With PBEsol ΔSCF on r2SCAN+rVV10 geometries, we obtain for a surface Pt atom (bonded to 9 Pt, and to Si of the adsorbate; 0.1 Å above the adsorbate-free surface's top heavy atom; one of 2 alike) beside reacted SiH2I2 (split into SiH (on Pt), H (on Pt) and 2 × I (on Pt)) on bare Pt(111) (coverage 0.94 per nm²) (remark: its lab check passed, but had no case like this; other products may be lower) a core-level Pt 4f7/2 binding energy (from the Fermi level, calibrated to one measured line) of 71.29 eV and a core-level Pt 4f7/2 binding-energy shift (relative to the substrate's own line) of 0.23 eV.